Task: estimate the binary-encounter-Bethe (BEB) theory on G0W0 levels//ωB97X-D3(BJ) result for gaseous TaHF4 (name: tetrafluorohydridotantalum) (remark: not checked against measurements).
Answer: total ionisation cross section σ_ion for 200 eV electrons 8.04 Å², total ionisation cross section σ_ion for 500 eV electrons 5.30 Å² and total ionisation cross section σ_ion for 1000 eV electrons 3.37 Å²

Task: estimate the binary-encounter-Bethe (BEB) theory on G0W0 levels//ωB97X-D3(BJ) result for gaseous SiFCl3 (name: trichlorofluorosilane) (remark: not checked against measurements).
Answer: total ionisation cross section σ_ion for 200 eV electrons 9.98 Å², total ionisation cross section σ_ion for 500 eV electrons 5.88 Å² and total ionisation cross section σ_ion for 1000 eV electrons 3.56 Å²

Q: What does binary-encounter-Bethe (BEB) theory on G0W0 levels//ωB97X-D3(BJ) give for gaseous c-C4H2F6 (name: 1,1,2,2,3,3-hexafluorocyclobutane) (remark: not checked against measurements)?
A: The total ionisation cross section σ_ion for 200 eV electrons is 12.4 Å², the total ionisation cross section σ_ion for 500 eV electrons is 8.18 Å² and the total ionisation cross section σ_ion for 1000 eV electrons is 5.20 Å².

Q: What does binary-encounter-Bethe (BEB) theory on G0W0 levels//ωB97X-D3(BJ) give for gaseous NbF5(NH3) (name: amminepentafluoroniobium) (remark: not checked against measurements)?
A: The total ionisation cross section σ_ion for 200 eV electrons is 11.6 Å², the total ionisation cross section σ_ion for 500 eV electrons is 7.59 Å² and the total ionisation cross section σ_ion for 1000 eV electrons is 4.82 Å².

Task: estimate the binary-encounter-Bethe (BEB) theory on G0W0 levels//ωB97X-D3(BJ) result for gaseous GaF3(NCMe) (name: (acetonitrile)trifluorogallium) (remark: not checked against measurements).
Answer: total ionisation cross section σ_ion for 200 eV electrons 10.9 Å², total ionisation cross section σ_ion for 500 eV electrons 7.19 Å² and total ionisation cross section σ_ion for 1000 eV electrons 4.61 Å²

Task: estimate the binary-encounter-Bethe (BEB) theory on G0W0 levels//ωB97X-D3(BJ) result for gaseous SnCl2(OH)2 (name: dichlorodihydroxotin) (remark: not checked against measurements).
Answer: total ionisation cross section σ_ion for 200 eV electrons 10.6 Å², total ionisation cross section σ_ion for 500 eV electrons 6.26 Å² and total ionisation cross section σ_ion for 1000 eV electrons 3.80 Å²

Q: What does binary-encounter-Bethe (BEB) theory on G0W0 levels//ωB97X-D3(BJ) give for gaseous GaF3(CO) (name: carbonyltrifluorogallium) (remark: not checked against measurements)?
A: The total ionisation cross section σ_ion for 200 eV electrons is 8.26 Å², the total ionisation cross section σ_ion for 500 eV electrons is 5.63 Å² and the total ionisation cross section σ_ion for 1000 eV electrons is 3.67 Å².